With r2SCAN+rVV10, we obtain for a slab model of the orthorhombic Pca21 Hf<sub>0.5</sub>Zr<sub>0.5</sub>O<sub>2</sub> (011) surface (free-standing, 5 cation layers) (P<sub>s</sub> along c, interleaved Hf and Zr atomic layers, nothing adsorbed) (remark: not checked against measurements; it may have no barrier to the lower form; only metastable) a spacing between cation layers 1 and 2 (counted from the polarization's positive face) of 1.382 Å, a spacing between cation layers 2 and 3 (counted from the polarization's positive face) of 1.974 Å, a spacing between cation layers 3 and 4 (counted from the polarization's positive face) of 1.860 Å and a spacing between cation layers 4 and 5 (counted from the polarization's positive face) of 1.560 Å.
Calculations on a slab model of the orthorhombic Pca21 ZrO<sub>2</sub> (101) surface (free-standing, 8 cation layers) (polar c axis, -1.5% in-plane biaxial strain, 1 OH⁻ on the P+ face and 1 H⁺ on the P− face per 36 Å²) with r2SCAN+rVV10 (remark: not checked against measurements) yield a spacing between cation layers 1 and 2 (counted from the polarization's positive face) of 1.699 Å, a spacing between cation layers 2 and 3 (counted from the polarization's positive face) of 1.848 Å, a spacing between cation layers 3 and 4 (counted from the polarization's positive face) of 1.855 Å, a spacing between cation layers 4 and 5 (counted from the polarization's positive face) of 1.858 Å, a spacing between cation layers 5 and 6 (counted from the polarization's positive face) of 1.827 Å and a spacing between cation layers 6 and 7 (counted from the polarization's positive face) of 1.940 Å.